Simulation summary

compound	space group	system	functional	remark	result
TiC2O6	P21/c	(001) slab	r²SCAN	-	surface energy 0.50 J/m2
Ni6MoNb	Pmm2	(001) slab	RPBE	-	adsorption energy of CO by RPBE -1.50 eV
Au7CaSr12	R-3	(4-1-32) slab	r²SCAN	-	surface energy 0.43 J/m2
Sn2InBi3Se8	C2/m	-	the study of doping limits (r2SCAN+rVV10, against HSE06's band edges)	-	n-type doping limit below the conduction-band bottom -0.03 eV; p-type doping limit above the valence-band top 0.48 eV; higher doping limit 0.48 eV
RhOsSc2	Fm-3m	(111) slab	r2SCAN+rVV10	-	work function 3.82 eV
ScNb2O6	P21/c	-	r²SCAN	-	volume 11.9 Å³/atom
TiGeTe4	Cmc21	neutral Ge vacancy	r2SCAN+rVV10	-	change of the net moment by a vacancy 0.00 μB
GaSiO3	I41/a	-	r²SCAN	-	net moment 0.00 μB/atom
gamma-Nb4N3	I4/mmm	(100) slab	r²SCAN	on (100), with the saddle 0.09 eV below the gas	barrier to splitting gaseous H2 in r2SCAN 0 eV
Ne63Li	Fm-3m	-	r²SCAN	the magnetic order is undecided	largest atomic moment 0.35 μB; magnetisation 0.01 T
SrMg2As2	P-3m1	-	the study of doping limits (r2SCAN, against HSE06's band edges)	-	n-type doping limit below the conduction-band bottom -0.38 eV; p-type doping limit above the valence-band top -0.24 eV; lower doping limit -0.38 eV
TiZrAs	I4/mmm	-	r2SCAN+rVV10	-	net moment 0.00 μB/atom
GaBiS3	P21/c	element: S	r2SCAN+rVV10	-	energy of a vacancy of S in a face 2.60 eV
LaCoN3	C2/m	(11-2) surface, no spin	r²SCAN	-	surface energy 0.61 J/m2
GaBi2O5	C2/c	-	HSE06	-	net moment 0.00 μB/atom
Mo4N3	Imm2	(110) slab	PBEsol	-	work function 4.63 eV
Ga4Sb3As	P-43m	interstitial Cd	the study of a defect (r2SCAN+rVV10, against HSE06's band edges)	-	defect's formation energy in mid-gap, under the growth that favours it 1.87 eV; interstitial's formation energy in mid-gap, from its element 1.87 eV
In2TcHf3	P4/mmm	-	r²SCAN	-	mean surface energy of the equilibrium shape 1.55 J/m²; share of the equilibrium shape on its main form of face 37 %; flatness of the equilibrium shape 1.21; elongation of the equilibrium shape 1; sphericity of the equilibrium shape 0.94; formation energy of a 5 nm particle -0.099 eV per atom
CaSn2O4	Imma	-	HSE06	-	computed least direct gap 2.70 eV
chalcopyrite CdSiAs2	-	temperature: 300, bands: hse06, doping: 18	Boltzmann transport at a constant relaxation time (r2SCAN's bands fitted to HSE06's, without spin-orbit coupling)	-	Seebeck coefficient with 10¹⁸ electrons per cm³ at 300 K from the bands alone -188 μV/K; conductivity mass with 10¹⁸ electrons per cm³ at 300 K 0.09 mₑ; complexity factor with 10¹⁸ electrons per cm³ at 300 K 0.90; peak power factor with electrons at 300 K for 10 fs 1.1 μW/(cm K²); peak power factor with electrons at 300 K for 10 fs along the best axis 1.2 μW/(cm K²); ratio of the best axis's peak power factor with electrons at 300 K to the worst axis's at that doping 1.1
CdAg2SiTeS3	Cm	Pd_{Ag}	the study of a defect in HSE06 (with r2SCAN's lattice and size correction)	-	defect's donor level by HSE06, below the conduction-band bottom 1.43 eV; defect's acceptor level by HSE06, above the valence-band top 1.09 eV; defect's deepest level by HSE06, from the nearer band edge 0.45 eV
SrLa3MgAlO8	Amm2	-	HSE06	-	energy of formation -3.27 eV/atom
MgCo2(PO4)2	P21/c	-	r²SCAN	-	largest atomic moment 2.50 μB; magnetisation 0.00 T; lead of parallel spins over the best other order -5 meV per magnetic atom
In2Mg3Sc3	Pm	-	r²SCAN	-	energy of formation -0.31 eV/atom